Computed values

PdPtCd2 (P4/mmm); DFT (r2SCAN); formation energy: -0.43 eV per atom
Ir2 O6 W1 (P321); a learned potential, on a structure that the potential relaxed and DFT didn't; volume by a learned potential, on a structure that it relaxed and DFT didn't: 10.56 Å³ per atom; formation energy by a learned potential, on a structure that it relaxed and DFT didn't: -1.338 eV per atom; energy above rivals by a learned potential, on a structure that it relaxed and DFT didn't: 87 meV per atom
Cd2 Sb1 Ti1 (P4/nmm); DFT (r2SCAN); ratio of the second-greatest to the greatest of the three principal plasma energies: 1; share of sunlight that a flat surface absorbs: 44 %; transmittance of daylight through a film 10 nm thick: 21 %; plasmonic quality −ε1/ε2 at 555 nm: 0.00; reflectance at 555 nm: 50 %; contrast of the reflectance between polarisations at 555 nm: 4 points
Fe4RuSi5 (P4/mmm); DFT (r2SCAN); calculated band gap: 0.00 eV
Ba3 Mo4 O12 (Im-3m); r²SCAN+rVV10; shear modulus: 118 GPa; Young's modulus: 294 GPa
LiCaSn (P-6m2); DFT (r2SCAN); density: 3.67 g/cm³; energy above competing phases: -4 meV/atom; states at Fermi level: 0.35 per eV per atom
Nd1 Sc1 Te6 (C2/m); r²SCAN+rVV10; density: 6.67 g/cm³; energy above competing phases: 47 meV/atom; states at Fermi level: 0.20 per eV per atom
Be2 O8 V2 Zn1 (P-3), temperature: 300; hybrid DFT (HSE06); lattice thermal conductivity along c at 300 K by the Boltzmann equation in HSE06: 5.20 W/(m K)
Sc3 Si1 Te2 (C2/m); DFT (r2SCAN); net magnetic moment: 0.00 μB per atom
Cr1 S3 Si1 (R-3); hybrid DFT (HSE06); calculated band gap: 2.48 eV
K5 Te1 (Pmmn); DFT (r2SCAN); volume: 63.2 Å³ per atom
LiAg2Ge (Fm-3m); DFT (PBEsol); shear modulus: 27 GPa; Young's modulus: 74 GPa
Al1 Mo1 Nb2 (P4_2/mmc); DFT (r2SCAN); net magnetic moment: 0.00 μB per atom
dysprosium sulfide fluoride (P4/nmm); r²SCAN+rVV10; bulk modulus: 123 GPa
As2 Ba1 O8 Sr2 (R-3m); DFT (r2SCAN); volume: 14.4 Å³ per atom
O8 Sn1 Sr6 (Fm-3m); hybrid DFT (HSE06); calculated least direct gap: 4.07 eV; density: 4.95 g/cm³; energy above competing phases: 16 meV/atom
Mo1 O4 Tl1 (P-3); DFT (r2SCAN); calculated band gap: 3.36 eV
InGaMoO6 (P321); DFT (r2SCAN); net magnetic moment: 0.00 μB per atom
ordered ZnTe0.75S0.25 (Pmc2_1); r²SCANh, of the electrons alone, at long wavelengths; birefringence: 0.034; refractive index: 2.613
F3 Nb1 O3 Ta1 (R3m); DFT (r2SCAN); root-mean-square Fermi velocity: 4.49 10⁵ m/s; plasma frequency along a: 3.32 eV; plasma frequency along b: 3.32 eV; plasma frequency along c: 0.89 eV
Bi2S3 (R-3m); DFT (r2SCAN); electronic permittivity by r2SCAN: 11.49 [lab value: Bi2S3 (orthorhombic, Pnma): electronic permittivity 10.9]
HfNb2C3 (P-3m1), spin-orbit: if heavy; Ziman's formula (on r²SCAN's electron-phonon coupling, with PBEsol's spin-orbit correction); rise of the phonon-limited resistivity with temperature at 300 K: 0.423 % per K
O6 Si1 Sr1 Te1 (P312); DFT (r2SCAN); calculated band gap: 4.34 eV
Ba2 C6 F5 Sr1 (P-6m2), compare: mixture; DFT (LDA); calculated band gap in LDA: 0.00 eV